DFT results

Compound  Symmetry  System  Theory  Remark  Result
a-InGaZnO4 (cooling rate 3 K/ps)  -  O atom (bonded to 3 Ga; 2.73 Å from the defect) at an O vacancy (charge +2; the missing O was bonded to 1 In, 1 Ga and 1 Zn; nearest metals Ga at 2.2 Å, In at 2.3 Å, Zn at 2.3 Å, Zn at 2.7 Å and Zn at 3.2 Å)  LAK on r2SCAN geometries  such values missed their lab check; a learned potential made the glass  ¹⁷O C_Q 4.85 MHz
the gas-phase dissociative electron attachment e⁻ + cyclohexanone → C6H9O⁻ (SMILES O=C1[CH]CCCC1) + H  -  -  PBE0-D3(BJ)//ωB97X-D3(BJ)  not checked against measurements  thermochemical onset at 0 K 2.29 eV
gaseous NF2Cl  -  name: chlorodifluoroamine  r2SCAN-D4//ωB97X-D3(BJ)  this method's mean absolute error is over its lab check's limit  IE_v 11.76 eV
hydroxylated (0001)-oriented wurtzite ZnO surface with 5.6 × 10¹⁴ bridging OH/cm²  -  band of the antisymmetric C-H stretch of CH3 bonded to Si (6 modes per cell) at the reacting site after the step O-H* + SiMe3(NMe2) → O-SiMe3* + HNMe2, computational cell 1.1 nm² in area  PBEsol  not checked against measurements; the slab has an unscreened polarization field; the product may have lower forms; rough, from few k-points  integrated IR absorption intensity per cell, summed over both in-plane polarisations 65 km/mol
gaseous dicobalt octacarbonyl (Co2(CO)8)  -  C atom (bonded to O and 2 Co; one of 8 alike), isolated molecule  r2SCAN+rVV10  -  d(C–O) 1.16 Å; minimum C–Co bond length 1.93 Å; longest C–Co bond 1.94 Å
SiO2/Si(001) (model 4)  -  Si atom (bonded to 5 O at 1.66 to 1.81 Å; 1.8 Å from the defect's centre; 3.9 Å into the amorphous SiO2 from the interface) at an O dangling bond (backed by one Si) (charge -1; 3.1 Å into the amorphous SiO2 from the interface) in a stack  r2SCAN ΔSCF on HSE06 geometries  atoms' shifts narrowly missed their lab check; one small model of the interface; the frozen core made Si's shifts 12% too large in test molecules; includes this model's interface dipole  ΔBE(Si 2p) vs. the interior mean of defect-free Si 3.21 eV
a 2-atom Ag cluster on bare AlN(10-10)  -  lowest form found, unreacted with the surface  PBEsol  the same calculation in r2SCAN+rVV10 missed its lab check  binding energy per atom relative to isolated adatoms (positive = bound) 0.69 eV; energy required to detach a single atom from the cluster onto the bare surface as an isolated adatom 1.38 eV; E_f/atom, referenced to the bulk metal 0.82 eV; energy released per atom on forming the adsorbed cluster from free gas-phase atoms (positive if exothermic) 2.27 eV
alpha-quartz SiO2  P3221  N on O's site next to interstitial Cu, in its lowest form at each charge  HSE06  the supercell may bias an open shell's anisotropy; not checked against measurements  lowest principal value of the elastic dipole tensor for q = +1, E_F = E_VBM (positive = expansive) 0.2 eV; middle eigenvalue of the elastic dipole tensor, charge state +1, E_F at the valence band maximum (positive for lattice expansion) 2.6 eV; largest principal elastic dipole component, q = +1, Fermi level referenced to and set at the VBM (positive sign for lattice dilation) 4.1 eV
surface reaction TaCl2_ads + H_ads → TaCl_ads + HCl_ads on Si-terminated TaSi2(10-12)  -  -  RPBE//rev-vdW-DF2  -  barrier height from the separately adsorbed reactants 1.34 eV
amorphous Al2O3 with 7.2 OH per nm²  -  reaction O-H* + Ru(EtCp)2 → O-Ru(EtCp)* + EtCpH (Ru(EtCp)2 = bis(ethylcyclopentadienyl)ruthenium) at a full inhibitor layer of acetylacetone (enol) (bound by Hacac + OH* → C5H7O2* + H2O; 3.6 per nm²), 1.11 nm² cell, gas at 10 Pa  transition-state theory on rev-vdW-DF2//r2SCAN+rVV10  not checked against measurements; crowded by its periodic images; from a constrained structure, not a true saddle; one patch of a glass that a learned potential made; the final products' energy is unknown; the slab has a lower form; with estimated vibrations  lg(r_net / s⁻¹) per site, competing pathways excluded, T = 150 °C -51.0; lg(r_net / s⁻¹) per site, competing pathways excluded, T = 250 °C -41.8; lg(r_net / s⁻¹) per site, competing pathways excluded, T = 350 °C -35.4
hexagonal gallium(III) nitride  -  v_{Ga}–B_{Ga}, net spin moment: 3 μB for charge 0, 2 μB for charge -1, metastable defect configuration for charge -1  HISS  the spin is unsure  mass-weighted displacement ΔQ between charge states 0 and -1 1.81 amu^½ Å; largest atomic displacement between the 0 and -1 charge states 0.12 Å
β-Si3N4(0001) surface with 6.0 NH2/nm² and 6.0 NH/nm²  -  reaction N-H* + SiH(NMe2)3 → N-Si(NMe2)3* + H2 (first ligand exchange), slab model with a 1.50 nm² lateral cell  r2SCAN+rVV10  this method missed its lab check on barriers  ΔE‡ (from the adsorbed state) 1.96 eV; apparent barrier referenced to separated reactants 1.33 eV; reverse barrier from the adsorbed products 1.50 eV
Rh  Fm-3m  S on Rh's site  PBEsol  this method missed its lab check  lowest eigenvalue of the elastic dipole tensor (positive for lattice expansion) 2.0 eV; intermediate principal elastic dipole component (sign convention: positive = expansive) 2.0 eV; largest principal value of the elastic dipole tensor (positive for lattice expansion) 4.1 eV
a free-standing (001) film of 6 cation layers cut from polar orthorhombic (Pca21) HfO2  -  polar axis c, at -3% biaxial strain, bare, faces named by its polarization as cut  r2SCAN+rVV10  not checked against measurements  in-plane normal stress of the equally strained bulk along the 4.86 Å lattice vector (positive in tension) -16.14 GPa; in-plane stress σ orthogonal to the 4.86 Å cell vector (bulk reference at the same strain, + tensile, − compressive) -17.71 GPa; absolute off-diagonal in-plane stress σ_xy of the equally strained bulk crystal (x ∥ 4.86 Å lattice vector) 0.03 GPa
BaSnO3 with the perovskite structure  -  (110) film at -2% biaxial strain, space group Cmmm  HSE06 on r2SCAN+rVV10 geometries  not checked against measurements; functionals give different space groups  calculated band gap 2.97 eV
Pt(111)-supported Ru4 cluster  -  most favorable adsorption geometry found, cluster unreacted with the surface  RPBE  the same calculation in r2SCAN+rVV10 missed its lab check  binding energy per atom relative to isolated adatoms (positive = bound) 0.58 eV; energy required to detach a single atom from the cluster onto the bare surface as an isolated adatom 1.04 eV; E_f/atom, referenced to the bulk metal 1.33 eV; energy released per atom on forming the adsorbed cluster from free gas-phase atoms (positive if exothermic) 4.65 eV; splitting energy into 2-atom + 2-atom adsorbed clusters 1.32 eV